{"compound": "N4NbZr3", "space_group": "Cmmm", "method": "WC", "calculated band gap [eV]": 0.00}
{"compound": "ThCr2Si2-type As2BaPd2", "system": "biaxially strained by +3.6% in the (001) plane", "method": "DFT (PBEsol)", "density of states within about 0.2 eV of the Fermi level [states/eV per atom]": 0.441, "energy relative to the unstrained cell [meV/atom]": 20.22, "mean in-plane stress, positive in tension [GPa]": 4.241}
{"compound": "PtS2Se2Zr", "space_group": "C2/m", "system": "(100) biaxial strain, ε∥ = +1%, ε⊥ = 0", "method": "DFT-LDA", "calculated band gap [eV]": 0.00}
{"compound": "YVO3", "space_group": "Pnma", "system": "started as Pnma", "method": "DFT (r2SCAN)", "remark": "doubtful: it includes the strain energy of another functional's geometry", "formation energy [eV/atom]": -3.33}
{"compound": "MoNTi", "space_group": "Imma", "system": "uniaxial strain ∥ [010]: -0.5%", "method": "DFT (PBEsol)", "longest distance from N to its first shell of neighbours [Å]": 2.117, "mean transverse strain [%]": 0.165}
{"compound": "BeCTeTi", "space_group": "I212121", "method": "PET-MAD-S 1.6 (machine-learned potential)", "remark": "doubtful: it relaxed to a cell whose proportions differ from the given one's by over 8%", "lowest optical phonon at the zone centre (negative if imaginary) [cm⁻¹]": 33.53}
{"compound": "C8SiSn", "space_group": "P1", "system": "ordered P1 structure with 60% unlike-atom pairs", "method": "DFT (r2SCAN)", "remark": "doubtful: it includes the strain energy of another functional's geometry", "energy relative to the Cm order [meV/atom]": 26.89}
{"compound": "CuNi2O6Te", "space_group": "R3", "method": "DFT (PBE)", "volume [Å³/atom]": 10.8}
{"compound": "N8Si3Zr3", "space_group": "R3", "method": "MACE-MPA-0 (machine-learned potential)", "shear modulus (Hill average) [GPa]": 65.48, "Young's modulus (Hill average) [GPa]": 167.8, "elastic constant C11 [GPa]": 216.1, "elastic constant C12 [GPa]": 79.85, "elastic constant C13 [GPa]": 75.99, "elastic constant C33 [GPa]": 260.5}
{"compound": "Br2Cl2CuGa", "space_group": "Cm", "method": "DFT-LDA", "remark": "without LO-TO splitting", "highest zone-center phonon [cm-1]": 274}
{"compound": "AsGa3P2", "space_group": "P3m1", "method": "PBE+D3", "volume [Å³/atom]": 21.5}
{"compound": "GeInScTe4", "space_group": "Cmme", "method": "DFT (PBE)", "volume [Å³/atom]": 30.5}